Computed values

## double perovskite Ba2ScNbO6
PBEsol results
remark: without LO-TO splitting
ω_max(Γ): 793 cm^-1